{"formula": "Cu2ZrSe3", "sg": "C2/m", "case": "temperature: 600, carriers: electrons, doping: 19", "xc": "AMSET, without screening, in r2SCAN with spin-orbit coupling", "mobility of electrons at 600 K by AMSET [cm²/(V s)]": 20, "Seebeck coefficient with 10¹⁹ electrons per cm³ at 600 K by AMSET [μV/K]": -404, "peak power factor with electrons at 600 K by AMSET [μW/(cm K²)]": 13.0}
{"formula": "chalcopyrite As₂MgSi", "xc": "AMSET without the carriers' screening of phonons (r2SCAN's bands fitted to HSE06's, with spin-orbit coupling)", "mobility of electrons at 600 K by AMSET [cm²/(V s)]": 115, "peak power factor with electrons at 600 K by AMSET [μW/(cm K²)]": 19.3, "Seebeck coefficient with 10¹⁹ electrons per cm³ at 600 K by AMSET [μV/K]": -262, "peak figure of merit with electrons at 600 K for an assumed lattice": 0.47, "mobility of electrons at 600 K by AMSET along the second-best axis [cm²/(V s)]": 118, "rate at which polar phonons scatter electrons in the pure crystal at 600 K [per ps]": 39.6}
{"formula": "CdTe₅Zn₄", "sg": "I4̄", "case": "temperature: 600, bands: hse06, carriers: electrons, doping: 19", "xc": "AMSET without the carriers' screening of phonons (r2SCAN's bands fitted to HSE06's, with spin-orbit coupling)", "mobility of electrons at 600 K by AMSET [cm²/(V s)]": 244, "mobility of electrons at 600 K by AMSET along the second-best axis [cm²/(V s)]": 244, "share of polar phonons in the pure crystal's scattering of electrons at 600 K [%]": 95, "rate at which polar phonons scatter electrons in the pure crystal at 600 K [per ps]": 54.2, "mobility with 10¹⁹ electrons per cm³ at 600 K by AMSET [cm²/(V s)]": 173, "conductivity with 10¹⁹ electrons per cm³ at 600 K by AMSET [S/cm]": 277}
{"formula": "Cd3Te2Se", "sg": "Cc", "xc": "AMSET without the carriers' screening of phonons (r2SCAN's bands fitted to HSE06's, with spin-orbit coupling)", "mobility of electrons at 600 K by AMSET [cm²/(V s)]": 216, "peak power factor with electrons at 600 K by AMSET [μW/(cm K²)]": 4.2, "Seebeck coefficient with 10¹⁹ electrons per cm³ at 600 K by AMSET [μV/K]": -130, "peak figure of merit with electrons at 600 K for an assumed lattice": 0.21, "mobility of electrons at 600 K by AMSET along the second-best axis [cm²/(V s)]": 214, "rate at which polar phonons scatter electrons in the pure crystal at 600 K [per ps]": 66.2}
{"formula": "CdCu₂Se₄Si", "sg": "I4̄2m", "case": "temperature: 600, bands: hse06, carriers: electrons, doping: 19", "xc": "AMSET without the carriers' screening of phonons (r2SCAN's bands fitted to HSE06's, with spin-orbit coupling)", "mobility of electrons at 600 K by AMSET [cm²/(V s)]": 209, "mobility of electrons at 600 K by AMSET along the second-best axis [cm²/(V s)]": 205, "share of polar phonons in the pure crystal's scattering of electrons at 600 K [%]": 94, "rate at which polar phonons scatter electrons in the pure crystal at 600 K [per ps]": 48.7, "mobility with 10¹⁹ electrons per cm³ at 600 K by AMSET [cm²/(V s)]": 148, "conductivity with 10¹⁹ electrons per cm³ at 600 K by AMSET [S/cm]": 237}
{"formula": "Cu₂HgS₃SiTe", "sg": "Cm", "xc": "AMSET without the carriers' screening of phonons (r2SCAN's bands fitted to HSE06's, with spin-orbit coupling)", "mobility of electrons at 600 K by AMSET [cm²/(V s)]": 65, "Seebeck coefficient with 10¹⁹ electrons per cm³ at 600 K by AMSET [μV/K]": -245, "mobility of electrons at 600 K by AMSET along the second-best axis [cm²/(V s)]": 69, "rate at which polar phonons scatter electrons in the pure crystal at 600 K [per ps]": 101.1, "share of polar phonons in the pure crystal's scattering of electrons at 600 K [%]": 92, "ratio of the best axis's peak power factor with electrons at 600 K by AMSET to the worst axis's at that doping": 2.9}
{"formula": "Cu₂SSe₂Si", "sg": "Cmc2₁", "xc": "AMSET without the carriers' screening of phonons (r2SCAN's bands fitted to HSE06's, with spin-orbit coupling)", "mobility of electrons at 600 K by AMSET [cm²/(V s)]": 37, "peak power factor with electrons at 600 K by AMSET [μW/(cm K²)]": 16.7, "Seebeck coefficient with 10¹⁹ electrons per cm³ at 600 K by AMSET [μV/K]": -408, "peak figure of merit with electrons at 600 K for an assumed lattice": 0.77, "mobility of electrons at 600 K by AMSET along the second-best axis [cm²/(V s)]": 33, "rate at which polar phonons scatter electrons in the pure crystal at 600 K [per ps]": 56.7}
{"formula": "zinc-blende GaP", "sg": "F-43m", "xc": "AMSET without the carriers' screening of phonons (r2SCAN's bands fitted to HSE06's, with spin-orbit coupling)", "mobility of electrons at 600 K by AMSET [cm²/(V s)]": 111, "peak power factor with electrons at 600 K by AMSET [μW/(cm K²)]": 59.4, "Seebeck coefficient with 10¹⁹ electrons per cm³ at 600 K by AMSET [μV/K]": -414, "peak figure of merit with electrons at 600 K for an assumed lattice": 1.46, "mobility of electrons at 600 K by AMSET along the second-best axis [cm²/(V s)]": 111, "rate at which polar phonons scatter electrons in the pure crystal at 600 K [per ps]": 32.1}
{"formula": "AgBO₄Zn₂", "sg": "I4̄2m", "xc": "AMSET without the carriers' screening of phonons (r2SCAN's bands fitted to HSE06's, with spin-orbit coupling)", "mobility of electrons at 600 K by AMSET [cm²/(V s)]": 30, "peak power factor with electrons at 600 K by AMSET [μW/(cm K²)]": 2.4, "Seebeck coefficient with 10¹⁹ electrons per cm³ at 600 K by AMSET [μV/K]": -224, "peak figure of merit with electrons at 600 K for an assumed lattice": 0.12, "mobility of electrons at 600 K by AMSET along the second-best axis [cm²/(V s)]": 29, "rate at which polar phonons scatter electrons in the pure crystal at 600 K [per ps]": 164.6}
{"formula": "CdHg₂S₄Zn", "sg": "I4̄2m", "xc": "AMSET without the carriers' screening of phonons (r2SCAN's bands fitted to HSE06's, with spin-orbit coupling)", "mobility of electrons at 600 K by AMSET [cm²/(V s)]": 88, "peak power factor with electrons at 600 K by AMSET [μW/(cm K²)]": 2.8, "Seebeck coefficient with 10¹⁹ electrons per cm³ at 600 K by AMSET [μV/K]": -153, "peak figure of merit with electrons at 600 K for an assumed lattice": 0.15, "mobility of electrons at 600 K by AMSET along the second-best axis [cm²/(V s)]": 87, "rate at which polar phonons scatter electrons in the pure crystal at 600 K [per ps]": 125.2}
{"formula": "half-Heusler RhScTe", "case": "temperature: 600, carriers: electrons, doping: 19", "xc": "AMSET, without screening, in r2SCAN with spin-orbit coupling", "mobility of electrons at 600 K by AMSET [cm²/(V s)]": 48, "Seebeck coefficient with 10¹⁹ electrons per cm³ at 600 K by AMSET [μV/K]": -493, "peak power factor with electrons at 600 K by AMSET [μW/(cm K²)]": 69.2}
{"formula": "BeSnP2", "sg": "I-42d", "xc": "AMSET without the carriers' screening of phonons (r2SCAN's bands fitted to HSE06's, with spin-orbit coupling)", "mobility of electrons at 600 K by AMSET [cm²/(V s)]": 114, "peak power factor with electrons at 600 K by AMSET [μW/(cm K²)]": 31.1, "Seebeck coefficient with 10¹⁹ electrons per cm³ at 600 K by AMSET [μV/K]": -356, "peak figure of merit with electrons at 600 K for an assumed lattice": 0.96, "mobility of electrons at 600 K by AMSET along the second-best axis [cm²/(V s)]": 164, "rate at which polar phonons scatter electrons in the pure crystal at 600 K [per ps]": 36.3}